W_Ga with added H near the a-SiO2/a-InGaZnO4 interface (within non-crystalline InGaZnO4, 0.3 Å from interface no. 1) was studied in hybrid DFT (HSE06) (remark: one site in one model; shallow levels aren't counted; the passivant doesn't stay bonded at the defect; its depth differs with its charge), where its stable charge state at the VBM of amorphous InGaZnO4 equals 4 e and its stable charge state at the CBM of amorphous InGaZnO4 equals 2 e.